DFT results

An H atom (neighbours Zn at 1.68 Å (which has 3 O), In at 1.84 Å (5 O); nearest O at 2.73 and 2.78 Å) at an O vacancy holding two H (charge 0; as two H on metals; the missing O was bonded to 3 In; nearest metals In at 2.0 Å, In at 2.2 Å, In at 2.5 Å, Zn at 2.6 Å and In at 3.6 Å) in amorphous In-Ga-Zn oxide (In:Ga:Zn = 3:1:1) was studied in LAK on r2SCAN geometries (remark: such values missed their lab check, which had only other elements; a learned potential made the glass), where its quadrupole coupling C_Q of ²H equals 0.074 MHz and its field-gradient asymmetry η equals 0.18. Within LAK on r2SCAN geometries, an H atom (neighbours Zn at 1.71 Å (which has 3 O), In at 1.84 Å (5 O); nearest O at 2.43 and 2.69 Å) at interstitial H (charge -1; as H on metal; nearest metals Zn at 1.7 Å, In at 1.8 Å, In at 2.7 Å, Zn at 3.3 Å and In at 3.4 Å) in amorphous oxide with a metal composition of In:Ga:Zn = 1:3:6 (remark: such values missed their lab check, which had only other elements; a learned potential made the glass; usually not the lowest form at this charge) is found to have a quadrupole coupling C_Q of ²H of 0.075 MHz and a field-gradient asymmetry η of 0.18. Within LAK on r2SCAN geometries, an H atom (neighbours In at 1.73 Å (which has 4 O); nearest O at 2.42 and 2.49 Å) at interstitial H (charge -1; as H on metal; nearest metals In at 1.7 Å, Ga at 2.4 Å, In at 2.6 Å, In at 3.1 Å and In at 3.2 Å) in amorphous InGaZnO4 (remark: such values missed their lab check, which had only other elements; a learned potential made the glass; usually not the lowest form at this charge) is found to have a quadrupole coupling C_Q of ²H of 0.067 MHz and a field-gradient asymmetry η of 0.11. Within LAK on r2SCAN geometries, an H atom (of a hydroxyl; nearest O at 0.966 and 2.64 Å; its O has In at 2.17 Å (which has 6 O), In at 2.27 Å (5 O); H at 1.98 Å) at an O vacancy holding two H (charge +2; as one H on metal and a hydroxyl; the missing O was bonded to 2 In and 1 Ga; nearest metals Ga at 1.8 Å, In at 2.2 Å, In at 2.4 Å, Ga at 3.4 Å and Zn at 3.5 Å) in amorphous oxide with a metal composition of In:Ga:Zn = 3:1:2 (remark: such values missed their lab check, which had only other elements; a learned potential made the glass) is found to have a quadrupole coupling C_Q of ²H of 0.304 MHz and a field-gradient asymmetry η of 0.03. An H atom (neighbours Ga at 1.55 Å (which has 3 O), Ga at 2.04 Å (4 O); nearest O at 2.40 and 2.53 Å) at interstitial H (charge -1; as H on metal; nearest metals Ga at 1.5 Å, Ga at 2.0 Å, Ga at 3.2 Å, Zn at 3.3 Å and Ga at 3.6 Å) in amorphous Ga-Zn oxide (Ga:Zn = 5:1) was studied in r2SCAN meta-GGA (remark: such values missed their lab check, which had only other elements; a learned potential made the glass; usually not the lowest form at this charge; includes a lasting rearrangement of the glass), where its quadrupole coupling C_Q of ²H equals 0.080 MHz and its field-gradient asymmetry η equals 0.24. Within HSE06 on r2SCAN geometries, an H atom (neighbours Ga at 1.76 Å (which has 4 O), In at 1.86 Å (4 O); nearest O at 2.58 and 2.61 Å) at an O vacancy holding one H (charge +1; as H on metal; the missing O was bonded to 1 In and 2 Ga; nearest metals Ga at 2.1 Å, In at 2.3 Å, Ga at 2.7 Å, Ga at 3.3 Å and In at 3.5 Å) in amorphous indium-gallium oxide (3:1 In:Ga) (remark: such values missed their lab check, which had only other elements; a learned potential made the glass) is found to have a quadrupole coupling C_Q of ²H of 0.047 MHz and a field-gradient asymmetry η of 0.80. Within HSE06 on r2SCAN geometries, an H atom (of a hydroxyl; nearest O at 0.992 and 1.68 Å; its O has Ga at 1.99 Å (which has 5 O), In at 2.23 Å (6 O)) at interstitial H (charge -1; as a hydroxyl; nearest metals Ga at 2.5 Å, In at 2.6 Å, In at 2.7 Å, Ga at 2.8 Å and In at 3.1 Å) in amorphous oxide with a metal composition of In:Ga:Zn = 4:1:1 (remark: such values missed their lab check, which had only other elements; a learned potential made the glass; metals trap two of the electrons, and in HSE06 such forms are almost never as stable as charge +1; includes a lasting rearrangement of the glass) is found to have a quadrupole coupling C_Q of ²H of 0.208 MHz and a field-gradient asymmetry η of 0.03. Within r2SCAN meta-GGA, an H atom (of a hydroxyl; nearest O at 0.971 and 2.23 Å; its O has Ga at 1.95 Å (which has 5 O), In at 2.09 Å (6 O), In at 2.49 Å (6 O)) at interstitial H (charge +1; as a hydroxyl; nearest metals Ga at 2.5 Å, Ga at 2.6 Å, In at 2.7 Å, In at 3.0 Å and In at 3.0 Å) in amorphous indium-gallium oxide (1:1 In:Ga) (remark: such values missed their lab check, which had only other elements; a learned potential made the glass) is found to have a quadrupole coupling C_Q of ²H of 0.276 MHz and a field-gradient asymmetry η of 0.06. Within r2SCAN meta-GGA, an H atom (of a hydroxyl; nearest O at 0.997 and 1.66 Å; its O has In at 2.13 Å (which has 6 O), In at 2.29 Å (6 O), In at 2.36 Å (6 O)) at interstitial H (charge -1; as a hydroxyl; nearest metals In at 2.6 Å, In at 2.7 Å, In at 2.8 Å, In at 2.9 Å and In at 2.9 Å) in a-In2O3 (remark: such values missed their lab check, which had only other elements; a learned potential made the glass; it may ionize in a larger cell; metals trap two of the electrons, and in HSE06 such forms are almost never as stable as charge +1; includes a lasting rearrangement of the glass) is found to have a quadrupole coupling C_Q of ²H of 0.203 MHz and a field-gradient asymmetry η of 0.05. Within LAK on r2SCAN geometries, an H atom (of a hydroxyl; nearest O at 0.966 and 2.49 Å; its O has Ga at 1.90 Å (which has 4 O), Zn at 1.99 Å (4 O)) at interstitial H (charge +1; as a hydroxyl; nearest metals Ga at 2.4 Å, Zn at 2.5 Å, Zn at 2.6 Å, Zn at 3.1 Å and Ga at 3.2 Å) in amorphous In-Ga-Zn oxide (In:Ga:Zn = 5:1:3) (remark: such values missed their lab check, which had only other elements; a learned potential made the glass; includes a lasting rearrangement of the glass) is found to have a quadrupole coupling C_Q of ²H of 0.299 MHz and a field-gradient asymmetry η of 0.06. An H atom (of a hydroxyl; nearest O at 0.970 and 2.24 Å; its O has Ga at 1.94 Å (which has 4 O), Zn at 2.06 Å (4 O), In at 2.57 Å (6 O)) at interstitial H (charge -1; as a hydroxyl; nearest metals Ga at 2.5 Å, Zn at 2.7 Å, In at 2.8 Å, Ga at 3.4 Å and Zn at 3.6 Å) in amorphous oxide with a metal composition of In:Ga:Zn = 1:1:4 was studied in LAK on r2SCAN geometries (remark: such values missed their lab check, which had only other elements; a learned potential made the glass; metals trap two of the electrons, and in HSE06 such forms are almost never as stable as charge +1; includes a lasting rearrangement of the glass), where its quadrupole coupling C_Q of ²H equals 0.286 MHz and its field-gradient asymmetry η equals 0.02. Within r2SCAN meta-GGA, an H atom (of a hydroxyl; nearest O at 0.979 and 1.86 Å; its O has Ga at 1.95 Å (which has 4 O), Zn at 2.02 Å (4 O), Zn at 2.25 Å (5 O)) at interstitial H (charge -1; as a hydroxyl; nearest metals Ga at 2.3 Å, Zn at 2.5 Å, Zn at 2.5 Å, Zn at 2.5 Å and Ga at 2.6 Å) in amorphous oxide with a metal composition of In:Ga:Zn = 4:2:3 (remark: such values missed their lab check, which had only other elements; a learned potential made the glass; it may ionize in a larger cell; metals trap two of the electrons, and in HSE06 such forms are almost never as stable as charge +1) is found to have a quadrupole coupling C_Q of ²H of 0.251 MHz and a field-gradient asymmetry η of 0.03. An H atom (neighbours Ga at 1.68 Å (which has 4 O), Zn at 1.94 Å (3 O), In at 2.36 Å (5 O); nearest O at 2.75 and 2.79 Å) at an O vacancy holding one H (charge +1; as H on metal; the missing O was bonded to 1 In, 1 Ga and 1 Zn; nearest metals Ga at 1.8 Å, Zn at 1.9 Å, In at 2.2 Å, In at 3.5 Å and Ga at 3.5 Å) in amorphous oxide with a metal composition of In:Ga:Zn = 2:1:2 was studied in r2SCAN meta-GGA (remark: such values missed their lab check, which had only other elements; a learned potential made the glass), where its quadrupole coupling C_Q of ²H equals 0.058 MHz and its field-gradient asymmetry η equals 0.39. An H atom (neighbours Ga at 1.56 Å (which has 3 O), Ga at 1.87 Å (4 O); nearest O at 2.43 and 2.45 Å) at an O vacancy holding two H (charge 0; as two H on metals; the missing O was bonded to 3 Ga; nearest metals Ga at 1.6 Å, Ga at 2.2 Å, Ga at 3.1 Å, Zn at 3.2 Å and Ga at 3.3 Å) in amorphous gallium-zinc oxide (2:1 Ga:Zn) was studied in LAK on r2SCAN geometries (remark: such values missed their lab check, which had only other elements; a learned potential made the glass), where its quadrupole coupling C_Q of ²H equals 0.095 MHz and its field-gradient asymmetry η equals 0.17. An H atom (of a hydroxyl; nearest O at 0.973 and 2.26 Å; its O has Ga at 1.95 Å (which has 5 O), Ga at 1.99 Å (6 O), Zn at 2.38 Å (5 O)) at an O vacancy holding two H (charge +2; as one H on metal and a hydroxyl; the missing O was bonded to 4 In; nearest metals In at 2.0 Å, In at 2.3 Å, In at 2.4 Å, In at 2.7 Å and In at 3.6 Å) in amorphous oxide with a metal composition of In:Ga:Zn = 2:1:1 was studied in LAK on r2SCAN geometries (remark: such values missed their lab check, which had only other elements; a learned potential made the glass), where its quadrupole coupling C_Q of ²H equals 0.271 MHz and its field-gradient asymmetry η equals 0.05. An H atom (of a hydroxyl; nearest O at 1.044 and 1.34 Å; its O has Zn at 1.93 Å (which has 4 O), In at 2.13 Å (6 O), In at 2.29 Å (5 O)) at interstitial H (charge -1; as a hydroxyl; nearest metals Zn at 2.3 Å, Ga at 2.4 Å, Ga at 2.4 Å, In at 2.8 Å and In at 2.9 Å) in amorphous oxide with a metal composition of In:Ga:Zn = 2:2:1 was studied in HSE06 on r2SCAN geometries (remark: such values missed their lab check, which had only other elements; a learned potential made the glass; it may ionize in a larger cell; metals trap two of the electrons, and in HSE06 such forms are almost never as stable as charge +1), where its quadrupole coupling C_Q of ²H equals 0.115 MHz and its field-gradient asymmetry η equals 0.14. An H atom (neighbours Ga at 1.56 Å (which has 3 O), Ga at 1.65 Å (4 O); nearest O at 2.21 and 2.24 Å; H at 2.15 Å) at an O vacancy holding two H (charge 0; as two H on metals; the missing O was bonded to 3 Ga; nearest metals Ga at 1.7 Å, Ga at 1.9 Å, Ga at 2.1 Å, Ga at 2.9 Å and Ga at 3.2 Å) in a-Ga2O3 was studied in HSE06 on r2SCAN geometries (remark: such values missed their lab check, which had only other elements; a learned potential made the glass), where its quadrupole coupling C_Q of ²H equals 0.108 MHz and its field-gradient asymmetry η equals 0.34. An H atom (of a hydroxyl; nearest O at 0.995 and 1.59 Å; its O has Ga at 1.89 Å (which has 5 O), In at 2.22 Å (6 O)) at interstitial H (charge +1; as a hydroxyl; nearest metals Ga at 2.4 Å, Ga at 2.5 Å, In at 2.6 Å, In at 2.9 Å and In at 3.1 Å) in amorphous In-Ga oxide (In:Ga = 1:2) was studied in LAK on r2SCAN geometries (remark: such values missed their lab check, which had only other elements; a learned potential made the glass), where its quadrupole coupling C_Q of ²H equals 0.195 MHz and its field-gradient asymmetry η equals 0.10. Within LAK on r2SCAN geometries, an H atom (neighbours In at 1.85 Å (which has 4 O), In at 2.12 Å (5 O); nearest O at 2.67 and 2.72 Å) at an O vacancy holding one H (charge +1; as H on metal; the missing O was bonded to 3 In and 1 Ga; nearest metals In at 1.9 Å, In at 2.2 Å, In at 2.6 Å, Ga at 2.7 Å and In at 3.8 Å) in amorphous oxide with a metal composition of In:Ga:Zn = 3:2:1 (remark: such values missed their lab check, which had only other elements; a learned potential made the glass) is found to have a quadrupole coupling C_Q of ²H of 0.036 MHz and a field-gradient asymmetry η of 0.58. Within HSE06 on r2SCAN geometries, an H atom (neighbours Zn at 1.61 Å (which has 3 O), Zn at 1.86 Å (4 O); nearest O at 2.61 and 2.65 Å) at interstitial H (charge -1; as H on metal; nearest metals Zn at 1.6 Å, Zn at 1.9 Å, In at 2.9 Å, Zn at 3.0 Å and Zn at 3.0 Å) in amorphous indium-zinc oxide (1:3 In:Zn) (remark: such values missed their lab check, which had only other elements; a learned potential made the glass; usually not the lowest form at this charge) is found to have a quadrupole coupling C_Q of ²H of 0.066 MHz and a field-gradient asymmetry η of 0.19. An H atom (of a hydroxyl; nearest O at 0.984 and 1.89 Å; its O has Zn at 2.01 Å (which has 4 O), Ga at 2.03 Å (4 O)) at interstitial H (charge -1; as a hydroxyl; nearest metals Zn at 2.6 Å, Ga at 2.6 Å, Ga at 2.7 Å, In at 3.3 Å and In at 3.3 Å) in amorphous oxide with a metal composition of In:Ga:Zn = 1:3:2 was studied in LAK on r2SCAN geometries (remark: such values missed their lab check, which had only other elements; a learned potential made the glass; metals trap two of the electrons, and in HSE06 such forms are almost never as stable as charge +1), where its quadrupole coupling C_Q of ²H equals 0.238 MHz and its field-gradient asymmetry η equals 0.04. An H atom (of a hydroxyl; nearest O at 0.986 and 1.88 Å; its O has Zn at 2.07 Å (which has 5 O), In at 2.23 Å (6 O), In at 2.30 Å (6 O)) at interstitial H (charge +1; as a hydroxyl; nearest metals In at 2.3 Å, Zn at 2.5 Å, In at 2.6 Å, Zn at 3.0 Å and In at 3.1 Å) in amorphous oxide with a metal composition of In:Ga:Zn = 2:1:3 was studied in r2SCAN meta-GGA (remark: such values missed their lab check, which had only other elements; a learned potential made the glass), where its quadrupole coupling C_Q of ²H equals 0.234 MHz and its field-gradient asymmetry η equals 0.05. An H atom (of a hydroxyl; nearest O at 1.004 and 1.58 Å; its O has Ga at 1.88 Å (which has 5 O), Ga at 1.95 Å (6 O)) at interstitial H (charge -1; as a hydroxyl; nearest metals Ga at 2.3 Å, Ga at 2.4 Å, In at 2.6 Å, Ga at 2.8 Å and Ga at 3.0 Å) in amorphous In-Ga oxide (In:Ga = 1:5) was studied in HSE06 on r2SCAN geometries (remark: such values missed their lab check, which had only other elements; a learned potential made the glass; metals trap two of the electrons, and in HSE06 such forms are almost never as stable as charge +1), where its quadrupole coupling C_Q of ²H equals 0.179 MHz and its field-gradient asymmetry η equals 0.08. An H atom (of a hydroxyl; nearest O at 0.972 and 2.39 Å; its O has Zn at 2.12 Å (which has 4 O), Zn at 2.18 Å (4 O), In at 2.22 Å (5 O)) at interstitial H (charge +1; as a hydroxyl; nearest metals Zn at 2.5 Å, Zn at 2.6 Å, In at 2.7 Å, In at 3.0 Å and Zn at 3.3 Å) in amorphous In-Ga-Zn oxide (In:Ga:Zn = 5:1:6) was studied in LAK on r2SCAN geometries (remark: such values missed their lab check, which had only other elements; a learned potential made the glass), where its quadrupole coupling C_Q of ²H equals 0.286 MHz and its field-gradient asymmetry η equals 0.01. An H atom (neighbours Ga at 1.67 Å (which has 4 O), Ga at 1.90 Å (4 O); nearest O at 2.42 and 2.44 Å) at an O vacancy holding one H (charge -1; as H on metal; the missing O was bonded to 3 Ga; nearest metals Ga at 1.8 Å, Ga at 2.0 Å, Ga at 2.3 Å, In at 2.8 Å and Ga at 2.9 Å) in amorphous oxide with a metal composition of In:Ga:Zn = 1:4:1 was studied in LAK on r2SCAN geometries (remark: such values missed their lab check, which had only other elements; a learned potential made the glass; metals trap two of the electrons, and in HSE06 such forms are almost never as stable as charge +1; includes a lasting rearrangement of the glass), where its quadrupole coupling C_Q of ²H equals 0.077 MHz and its field-gradient asymmetry η equals 0.14.